DFT results

PBEsol run on Mn6N (space group P-31m), -1.6% biaxial strain in the (0001) plane (remark: without LO-TO splitting) finished: top zone-centre optical mode = 701 cm^-1
PBEsol run on hexagonal CaP (space group No. 189) (remark: without LO-TO splitting) finished: top zone-centre optical mode = 429 cm^-1
SOGGA run on layered LiNbO2 (remark: without LO-TO splitting) finished: top zone-centre optical mode = 708 cm^-1
r2SCAN run on monoclinic Ca2SnO4 (space group No. 11), pressurized to 4 GPa (remark: without LO-TO splitting) finished: top zone-centre optical mode = 777 cm^-1
PET-OMAD-S (machine-learned potential) run on CsRbSn2O3 (space group R-3m), -2.4% biaxial strain in the (10-10) plane (remark: without LO-TO splitting) finished: top zone-centre optical mode = 674 cm^-1
SevenNet-l3i5 (machine-learned potential) run on monoclinic ordered AgInSe0.5S1.5 (space group No. 5), +1.5% isotropic strain within the (001) plane (remark: without LO-TO splitting) finished: top zone-centre optical mode = 282 cm^-1
r2SCAN run on rhombohedral CaZrO3 (space group No. 167) (remark: without LO-TO splitting) finished: top zone-centre optical mode = 793 cm^-1
r2SCAN run on rhombohedral Hf3Si4C7 (space group No. 160), lattice parameters set to Ti3Si4C7 values (remark: without LO-TO splitting) finished: top zone-centre optical mode = 974 cm^-1
r²SCAN+D3(BJ) run on bismuthinite (Bi2S3) (space group No. 62), +0.75% isotropic strain within the (100) plane (remark: without LO-TO splitting) finished: top zone-centre optical mode = 306 cm^-1
PBEsol run on rhombohedral Mo2Ru4RhAl (space group No. 166) (remark: without LO-TO splitting) finished: top zone-centre optical mode = 446 cm^-1
r2SCAN run on ThSi2-type YSi2 (space group I41/amd), +1.5% biaxial strain in the (001) plane, other dimensions held (remark: without LO-TO splitting) finished: top zone-centre optical mode = 398 cm^-1
PBEsol run on C49 HfSi2 (space group Cmcm), at 4 GPa (remark: without LO-TO splitting) finished: top zone-centre optical mode = 460 cm^-1
PBEsol run on cubic W2VMo (space group No. 225), lattice parameters set to Nb2VMo values (remark: without LO-TO splitting) finished: top zone-centre optical mode = 265 cm^-1
PBEsol run on rhombohedral RbVF6 (space group No. 166) (remark: without LO-TO splitting) finished: top zone-centre optical mode = 654 cm^-1
PET-OMAD-S (machine-learned potential) run on hexagonal CaCu2Au3 (space group No. 191) (remark: without LO-TO splitting) finished: top zone-centre optical mode = 239 cm^-1
PET-OMat-S (machine-learned potential) run on tetragonal Ag2CuSbSe4 (space group No. 121) (remark: without LO-TO splitting) finished: top zone-centre optical mode = 191 cm^-1
PBEsol run on TaN (space group P-62m), +1.6% biaxial strain in the (0001) plane (remark: without LO-TO splitting) finished: top zone-centre optical mode = 666 cm^-1
N12 run on cubic ordered Ca3In0.5Ga0.5O (space group No. 225), pressurized to 4 GPa (remark: without LO-TO splitting) finished: top zone-centre optical mode = 359 cm^-1
PBEsol run on orthorhombic K2AgSb (space group No. 63), uniaxially strained by -1.5% along [100] (remark: without LO-TO splitting) finished: top zone-centre optical mode = 197 cm^-1
PBEsol run on cubic ZnRh2 (space group No. 227) (remark: without LO-TO splitting) finished: top zone-centre optical mode = 377 cm^-1
r2SCAN run on orthorhombic Mg3Hf2TiIr3Al3 (space group No. 44), -0.75% isotropic strain within the (001) plane (remark: without LO-TO splitting) finished: top zone-centre optical mode = 392 cm^-1
PBEsol run on trigonal SrAg2S2 (space group No. 164) (remark: without LO-TO splitting) finished: top zone-centre optical mode = 261 cm^-1
r2SCAN run on monoclinic ordered Al0.25Ga0.75P0.5Sb0.5 (space group No. 5) (remark: without LO-TO splitting) finished: top zone-centre optical mode = 422 cm^-1
PBEsol run on rhombohedral Pd5Sn (space group No. 155), lattice parameters set to Au5Sn values (remark: without LO-TO splitting) finished: top zone-centre optical mode = 132 cm^-1